Computed values

[LAK with a full core hole on r²SCAN geometries] amorphous mixed oxide of indium, gallium and zinc in the atomic proportions 2:1:1, O atom (neighbours Zn at 1.90 Å (which has 4 O), In at 2.09 Å (6 O), In at 2.15 Å (7 O)), quenched, defect-free, sample ID 2, 1 eV broadening applied, energy calibrant: measured ZnO peak (remark: such values missed their lab check; a learned potential made the glass): X-ray absorption onset E_onset at the O K edge (0.25 Mb criterion) = 531.58 eV, center of gravity of the O K-edge absorption from 528 to 548 eV = 538.37 eV, photon energy of the 1st of 5 absorption maxima at the oxygen K edge = 533.1 eV, photon energy of O K-edge absorption peak 2 of 5 = 537.7 eV, E_peak (O K-edge absorption, peak 3 of 5) = 539.1 eV, energy of the 4th of 5 peaks in the oxygen K-edge X-ray absorption spectrum = 543.8 eV
[harmonic transition-state theory on optB88-vdW//rev-vdW-DF2] the reaction CH2* → CH* + H* on Ru(10-15) (remark: the same calculation in rev-vdW-DF2 missed its lab check on barriers): log₁₀ of the forward rate constant kf (s⁻¹) at 200 °C = 10.5, log₁₀ of the forward rate constant kf (s⁻¹) at 300 °C = 11.0, log₁₀ of the forward rate constant kf (s⁻¹) at 400 °C = 11.3, log10 of the reverse reaction rate per site in s⁻¹ at unit coverages and 300 °C = 5.4
[rev-vdW-DF2] bond scission in adsorbed CNH yielding CN* + H* on the Ni/Si termination of NiSi(010) (Miller indices for b < a < c): TS N···H distance (bond cleavage) = 1.42 angstrom, magnitude of the TS imaginary frequency with the slab atoms held fixed = 1337 cm^-1, net Bader charge of the adsorbate at the transition state = -1.56 e, ZPVE correction to the forward barrier height = -0.18 eV
[LAK on r²SCAN geometries] amorphous Ga-Zn oxide (Ga:Zn = 1:1), Zn atom (bonded to 4 O; 3.91 Å from the defect) at an O vacancy (charge 0; the missing O was bonded to 1 Ga and 3 Zn; nearest metals Ga at 1.6 Å, Zn at 1.8 Å, Zn at 2.5 Å, Zn at 2.7 Å and Ga at 3.6 Å) (remark: such values missed their lab check; a learned potential made the glass): C_Q (e²qQ/h) of ⁶⁷Zn = -22.0 MHz
[r²SCAN + Boltzmann transport with a constant mean free path] YPtIn (P-62m), r2SCAN structure (remark: not checked against measurements): orbital MR (B ⊥ I, Bλ = 100 T nm, three-axis average) = 2.3 %, orbital MR (B ⊥ I, Bλ = 1000 T nm, three-axis average) = 49 %, longitudinal orbital MR ratio [ρ(B) − ρ(0)]/ρ(0) at Bℓ = 100 T nm, three-axis mean = 1.1 %, longitudinal orbital MR ratio [ρ(B) − ρ(0)]/ρ(0) at Bℓ = 1000 T nm, three-axis mean = 18 %
[ωB97M-V//r²SCAN+rVV10 with a CCSD(T) cluster correction] amorphous SiO2 with 4.1 F/nm², ligand transfer F* + HCl → Cl* + HF, which hands Cl to a top Si atom (originally bonded to 3 O and 1 F), simulation cell with a 1.45 nm² cross-section parallel to the surface (remark: not checked against measurements; one patch of a glass that a learned potential made): adsorption energy before reaction (negative if bound) = -0.27 eV, reaction energy from the separated reactants to the separated products = 0.59 eV, reaction energy before product desorption, relative to the separated reactants = 0.31 eV, E_des(product) = 0.29 eV
[LAK + Boltzmann transport] H-covered fcc Cu(110), 8.3 H atoms nm⁻², random deposition followed by annealing, averaged over 2 independent structures, in-plane cell area 108 Å² (remark: the same calculation in r2SCAN missed its lab check; the samples are probably one ordered structure): fraction of drift momentum lost in surface scattering, 1 - p (0 if specular) = 0.992, surface-scattering contribution to the resistivity–thickness product per surface, thick-film limit, averaged over current directions = 13.08 μΩ cm nm, (ρ − ρ_bulk)·d per surface of a thick film, current parallel to [1-10] = 12.37 μΩ cm nm, (ρ − ρ_bulk)·d per surface of a thick film, current parallel to [001] = 13.81 μΩ cm nm
[r²SCAN+rVV10] 4H-SiC(0001), with one OH on each top Si atom (remark: an idealized termination; a thin slab's edges, which may be those of its other face): valence band edge energy on the absolute vacuum scale = -5.78 eV, CBM vs. vacuum = -2.99 eV
[rev-vdW-DF2] the reaction SiCl3I* → SiCl3* + I* on Co/Si-terminated CoSi(100) (remark: this method missed its lab check): Ea from the adsorbed reactant = 0.13 eV, energy of the activated complex relative to the reactant in the gas phase = -0.90 eV
[r2SCAN meta-GGA] nickel monoaluminide (NiAl) (Pm-3m, no. 221), O_{i} defect, P_H2O = P_H2 = 1 bar, solid solution only, compounds not considered (remark: not checked against measurements): log₁₀ solubility of O (O/host atomic ratio) at 100 °C = -24.6, log₁₀ solubility of O (O/host atomic ratio) at 400 °C = -13.9, log₁₀ solubility of O (O/host atomic ratio) at 800 °C = -8.7
[transition-state theory on r²SCAN+rVV10] Cu_1 on clean InP(110) (remark: this method missed its lab check on barriers; a lower route may have been missed; the prefactor is assumed, and may be tenfold off): rate constant k_hop(25 °C) per path, easiest direction = 180000 s⁻¹, rate constant k_hop(100 °C) per path, easiest direction = 4.6e+06 s⁻¹, rate constant k_hop(250 °C) per path, easiest direction = 1.8e+08 s⁻¹, rate constant k_hop(400 °C) per path, easiest direction = 1.4e+09 s⁻¹
[PBE0-D3(BJ)//ωB97X-D3(BJ)] gas-phase dissociative ionization e⁻ + Ir(MeCp)(CO) → Ir(CO) + MeCp⁺ + 2 e⁻ (remark: not checked against measurements; a ground state's spin is unsure): 0 K thermochemical threshold energy = 11.10 eV
[r2SCAN meta-GGA] amorphous Ga2O3, Ga atom (bonded to 4 O; 2.36 Å from the defect) at interstitial H (charge -1; as a hydroxyl; nearest metals Ga at 2.4 Å, Ga at 2.5 Å, Ga at 2.5 Å, Ga at 2.6 Å and Ga at 2.9 Å) (remark: not checked against measurements; a learned potential made the glass; metals trap two of the electrons, and in HSE06 such forms are almost never as stable as charge +1; without the cell's charged background, about 0.2 eV higher per unit of positive charge; with the core hole its sign may differ): Ga 1s XPS binding energy shift (initial-state approximation) referenced to the mean of all Ga sites in the defect-free film = 0.42 eV, initial-state chemical shift of the Ga 1s XPS binding energy from the same atom's defect-free value = 0.21 eV
[DD-PBE0 on HSE06 geometries] beta-trisilicon tetranitride, v_{Si}-O_{i} pair, charge +3, spin 1/2, about C1 symmetry, nucleus: N with 1 O at 1.41 Å and 2 Si at 1.72 to 1.74 Å, 2.26 Å from the atom with the most spin: isotropic hyperfine parameter A_iso of ¹⁴N = 5.60 MHz, dipolar hyperfine coupling T of ¹⁴N (A∥ = A_iso + 2T) = 1.22 MHz, ¹⁴N quadrupole coupling constant e²qQ/h = 7.92 MHz, atomic spin population (Voronoi partitioning) = 0.015 electrons
[scalar-relativistic MP2] an isolated pair of neutral Ga and Ta atoms, lowest electronic state found, head-on collision, by centre-of-mass energy (remark: not checked against measurements; lacks spin-orbit coupling, which matters here; less sure, as one determinant describes the pair poorly): distance of closest approach at 1 eV = 1.928 angstrom, distance of closest approach at 3 eV = 1.837 angstrom, distance of closest approach at 10 eV = 1.616 angstrom
[rev-vdW-DF2] Pt-substituted C54-TiSi2(111) (Si-terminated, one Si → Pt, site depth 0.6 Å), a < b < c setting (remark: this method missed its lab check on pure metals; the clean surface is partly reconstructed; metastable, as a structure with a displaced host atom lies lower): substitutional formation energy E_form (Pt supplied by solid platinum, Si removed to solid silicon) = 0.21 eV, impurity segregation energy, E(this site) − E(same site type 4.4 Å deep) = -0.11 eV
[rev-vdW-DF2//r²SCAN+rVV10] NH2 adsorbed on an isolated graphene sheet, molecularly adsorbed at 0.77 per nm² (remark: not checked against measurements): Ead (negative values indicate attraction to the surface) = -0.38 eV
[DFT (PBEsol)] Be-doped rock-salt MgO (1 Be replacing Mg in 16 formula units), (111) film at +1% biaxial strain, space group Cm, pseudocubic axes a ≤ b ≤ c (remark: not checked against measurements): unit cell parameter a = 4.220 angstrom, b-axis length = 4.221 angstrom, lattice parameter c = 4.221 angstrom, formula unit volume Vfu = 18.80 Å3, maximum lattice angle deviation from 90° = 0.7 °
[r²SCAN+rVV10] substrate-free 1L h-BN with one adsorbed Bi atom (remark: the conduction band edge is a weakly bound state; such values missed their lab check): Ec − ε(+1/0) = 5.09 eV, Ec − ε(0/-1) = 0.78 eV
[HSE06-D3(BJ)//r²SCAN+rVV10] MgF2(110) surface, reaction Mg* + F* + H2(g) → MgH* + HF(g) at a top Mg atom (originally bonded to 5 F), simulation cell with a 1.58 nm² cross-section parallel to the surface (remark: not checked against measurements; a state may be metastable): reaction energy of the ligand's uptake = 2.34 eV
[r²SCAN+rVV10] Pt (111), bare, reaction [C2H5O]* + Ru(tmm)(CO)3 → [C2H5O]Ru(tmm)(CO)2* + CO (Ru(tmm)(CO)3 = tricarbonyl(trimethylenemethane)ruthenium) at a full inhibitor layer of ethanol (bound by EtOH → C2H5O* + ½ H2; 4.2 per nm²), cell footprint 1.67 nm² (remark: an unconfirmed saddle; the reference layer relaxed to a lower form): TS bond length of the reacting Ru–O pair = 2.71 angstrom, TS bond length of the reacting Ru–C pair = 2.73 angstrom
[DLPNO-CCSD(T)/CBS//B3LYP-D4 plus ωB97M-V/SMD solvation] the aqueous cleavage of the Si-O bond of Si(OH)F2-OH by acid hydrolysis with H3O⁺, 3 further explicit waters, etchant at 1 mol/L, associative path (remark: this method missed its lab check; probably too high, as the hydronium must stay beside the bond): Gibbs free energy of the reactant complex relative to the separated reactants at 25 °C = 30.1 kJ/mol, G(TS1) − G(separated reactants) for Si–O formation at 25 °C = 63.5 kJ/mol, G(first intermediate, adduct) − G(separated reactants) at 25 °C = 58.1 kJ/mol, Gibbs free energy of the second intermediate (adduct) relative to the separated reactants at 25 °C = 60.7 kJ/mol, Gibbs energy ΔG at 25 °C of the third intermediate (an adduct) referenced to infinitely separated reactants = 58.5 kJ/mol, ΔG_TS4 relative to the sum of the isolated reactants (Si-O scission, T = 25 °C) = 61.1 kJ/mol
[PBE0-D3(BJ)//ωB97X-D3(BJ)] the gas-phase dissociation PtMe3 → PtMe2 + CH3 (remark: not checked against measurements): D_0 = 1.31 eV
[HSE06 hybrid DFT] alpha-SnO (P4/nmm), interstitial Ag: nearest-neighbor Ag-Sn distance (charge state +1) = 2.55 angstrom
[PBEsol + Boltzmann transport with a constant mean free path] Ta3Ru5B2 (P4/mbm), r2SCAN structure (remark: the same calculation in r2SCAN missed its lab check; so anisotropic that a polycrystal's value can lie far from the mean): Hall carrier density at 295 K from the absolute value of the average Hall coefficient = 0.190 ×10²² cm⁻³
[transition-state theory on r²SCAN+rVV10] W (110), bare, reaction [C5H4N]* + HfI4 → I* + [C5H4N]HfI3* at a full inhibitor layer of pyridine (bound by pyridine → C5H4N* + ½ H2; 4.7 per nm²), less one molecule per cell,, lateral cell area 1.48 nm², under 10 Pa of gas (remark: not checked against measurements; from a constrained structure, not a true saddle; the top may be a constrained point on the way into the layer; with estimated vibrations): log10 of the net rate per site in s⁻¹ at 150 °C, ignoring competing reactions = 1.6, log10 of the net rate per site in s⁻¹ at 250 °C, ignoring competing reactions = 1.1, log10 of the net rate per site in s⁻¹ at 350 °C, ignoring competing reactions = 0.3
[r2SCAN meta-GGA] amorphous mixed oxide of indium, gallium and zinc in the atomic proportions 5:1:3, Ga atom (bonded to 4 O; 2.54 Å from the defect) at interstitial H (charge +1; as a hydroxyl; nearest metals Zn at 2.2 Å, Ga at 2.5 Å, In at 2.7 Å, In at 2.7 Å and In at 2.7 Å) (remark: such values missed their lab check; a learned potential made the glass; the structure isn't a minimum in HSE06): quadrupole interaction constant C_Q of the ⁷¹Ga nucleus = 22.6 MHz, asymmetry parameter η of the electric field gradient tensor = 0.54
[optB88-vdW//rev-vdW-DF2] reaction Mo((CH3)3CN)2(N(CH3)2)2* + O* → Mo(CH3C(CH2)(CH3)N)((CH3)3CN)(N(CH3)2)2* + OH* on Mo(110) (remark: the same calculation in rev-vdW-DF2 missed its lab check): energy barrier measured from the isolated adsorbed reactants = 1.64 eV
[PBEsol + spin-orbit coupling + Landauer transport] Σ29 (730)[001] symmetric tilt grain boundary in fcc Ir (remark: the same calculation in r2SCAN missed its lab check): areal resistance = 0.714 fΩ m², average reflection probability R = 58.3 %, conductance per area from the Landauer formula = 0.8156 ×10¹⁵ S/m²
[RPBE + dilute-defect thermodynamics] Al5Mo (R-3c, no. 167), v_{Mo} defect (remark: not checked against measurements): effective defect formation energy in the stoichiometric compound at low temperature = 1.04 eV
[LAK on r²SCAN geometries] amorphous In-Ga oxide (In:Ga = 1:1), O atom (bonded to 1 In and 2 Ga; 2.81 Å from the defect) at an O vacancy holding one H (charge -1; as H on metal; the missing O was bonded to 2 In and 1 Ga; nearest metals In at 1.8 Å, In at 2.1 Å, Ga at 2.1 Å, In at 3.7 Å and Ga at 3.7 Å) (remark: such values missed their lab check; a learned potential made the glass; metals trap two of the electrons, and in HSE06 such forms are almost never as stable as charge +1): ¹⁷O NMR quadrupolar coupling parameter C_Q = 5.30 MHz
[transition-state theory on optB88-vdW//r²SCAN+rVV10] disordered RuO2/Ru(0001) with 3.8 OH nm⁻², a stand-in for ruthenium's native oxide, reaction [C6H6N]* + Ru(tmm)(CO)3 → [C6H6N]Ru(tmm)(CO)2* + CO (Ru(tmm)(CO)3 = tricarbonyl(trimethylenemethane)ruthenium) at a full inhibitor layer of aniline (bound by aniline + OH* → C6H6N* + H2O; 3.8 per nm²), lateral cell area 1.57 nm², under 10 Pa of gas (remark: not checked against measurements; from a constrained structure, not a true saddle; its electronic state is in doubt; one patch of a glass that a learned potential made; the final products' energy is unknown; with estimated vibrations): log10 of the net rate per site in s⁻¹ at 150 °C, ignoring competing reactions = -35.5, log10 of the net rate per site in s⁻¹ at 250 °C, ignoring competing reactions = -29.0, log10 of the net rate per site in s⁻¹ at 350 °C, ignoring competing reactions = -24.5